{"compound": "trigonal manganese titanium iridium oxide MnTiIrO₆", "space_group": "P312, #149", "method": "r²SCAN+U", "net magnetization [μB/atom]": 0.22}
{"compound": "orthorhombic tungsten iridium silicide WIr₃Si₄", "space_group": "Pmc2₁, #26", "method": "r2SCAN meta-GGA", "density [g/cm3]": 12.88, "signed distance to the hull of all other phases (positive above) [meV/atom]": 108, "atomization energy per atom [eV atom⁻¹]": 6.51, "electronic DOS g(EF) [per eV per atom]": 0.33}
{"compound": "Ti4Mn6AlGe", "space_group": "I4mm", "method": "r2SCAN meta-GGA", "maximum local magnetic moment [Bohr magnetons]": 3.05, "saturation magnetization [T]": 0.77, "absolute value of the spin polarization at EF [%]": 32}
{"compound": "trigonal TaVO₃F₄", "space_group": "P3m1, #156", "method": "r2SCAN meta-GGA", "volume per atom [A^3/atom]": 14.9}
{"compound": "orthorhombic potassium titanium arsenide K₂TiAs₂", "space_group": "Ibam, #72", "method": "HSE06 hybrid DFT", "calculated minimum direct band gap [eV]": 0.93, "calculated band gap including spin-orbit coupling [eV]": 0.93}
{"compound": "ZnGa6PbAs8", "space_group": "F-43m", "system": "(110) surface", "method": "r2SCAN meta-GGA", "ionization energy [eV]": 4.98}
{"compound": "Mo2Si", "space_group": "I4/mcm", "system": "(321) surface", "method": "r2SCAN meta-GGA", "surface energy per unit area [J m-2]": 2.68}
{"compound": "Na3TmSb2", "space_group": "Ia-3", "method": "r2SCAN meta-GGA", "remark": "4f levels left out", "calculated Eg [eV]": 1.73}
{"compound": "monoclinic AgNiPS₄", "space_group": "P2₁/c, #14", "method": "r²SCAN+rVV10", "maximum local magnetic moment [Bohr magnetons]": 1.38, "saturation magnetization [T]": 0.00, "FM stabilisation energy against the most favourable competing order [meV per magnetic atom]": -14}
{"compound": "monoclinic ZnWSiN₄", "space_group": "P2₁, #4", "method": "r2SCAN meta-GGA", "density [g/cm3]": 6.23, "signed distance to the hull of all other phases (positive above) [meV/atom]": 216, "atomization energy per atom [eV atom⁻¹]": 5.29}
{"compound": "MoCrB4", "space_group": "P3m1", "method": "r2SCAN meta-GGA", "net magnetization [μB/atom]": 0.01}
{"compound": "monoclinic Ag₃PtSbTe₄", "space_group": "P2₁/c, #14", "method": "r²SCAN+rVV10", "volume per atom [A^3/atom]": 25.2}
{"compound": "monoclinic copper titanium oxide CuTiO₃", "space_group": "Cc, #9", "method": "r²SCAN+U", "energy of the lowest non-altermagnetic order relative to the lowest altermagnetic order [meV per magnetic atom]": -2.6}
{"compound": "orthorhombic ruthenium tungsten oxide Ru₃WO₈", "space_group": "Immm, #71", "method": "r2SCAN meta-GGA", "G-modulus [GPa]": 94.5, "Young's modulus of elasticity [GPa]": 253}
{"compound": "monoclinic palladium rhodium selenide Pd₃RhSe₄", "space_group": "P2/m, #10", "method": "r2SCAN meta-GGA", "volume per atom [A^3/atom]": 19.8}
{"compound": "cubic cesium tungsten oxide CsW₄O₁₂", "space_group": "Im3̄m, #229", "method": "r2SCAN meta-GGA", "density [g/cm3]": 7.63, "atomization energy per atom [eV atom⁻¹]": 6.09, "electronic DOS g(EF) [per eV per atom]": 0.126}
{"compound": "MgNi4S5", "space_group": "I-4", "method": "r²SCAN+rVV10", "net magnetization [μB/atom]": 0.00}
{"compound": "delafossite CuTaN₂", "method": "B3LYP", "formation energy from the elements [eV atom⁻¹]": -0.68}
{"compound": "orthorhombic cobalt rhodium silicide CoRhSi", "space_group": "Pnma, #62", "method": "r2SCAN meta-GGA", "G-modulus [GPa]": 92, "Young's modulus of elasticity [GPa]": 243}
{"compound": "monoclinic europium tantalum sulfide EuTa₂S₆", "space_group": "C2/c, #15", "method": "r2SCAN meta-GGA", "remark": "the magnetic order is undecided", "maximum local magnetic moment [Bohr magnetons]": 6.76, "saturation magnetization [T]": 0.00, "absolute value of the spin polarization at EF [%]": 0.00, "FM stabilisation energy against the most favourable competing order [meV per magnetic atom]": 0.0}
{"compound": "tetragonal nickel cobalt tin sulfide NiCoSnS₄", "space_group": "P4₁22, #91", "method": "r²SCAN+rVV10", "formation energy from the elements [eV atom⁻¹]": -0.51}
{"compound": "monoclinic niobium nitride Nb₅N₄", "space_group": "Cm, #8", "method": "r2SCAN meta-GGA", "net magnetization [μB/atom]": 0.00}
{"compound": "tetragonal Y₄Zr₄O₅N₄I₆", "space_group": "I4̄m2, #119", "method": "HSE06 hybrid DFT", "calculated Eg [eV]": 2.08}
{"compound": "cubic vanadium tin carbide V₃SnC", "space_group": "Pm3̄m, #221", "system": "(211) facet", "method": "r2SCAN meta-GGA", "surface energy per unit area [J m-2]": 2.12}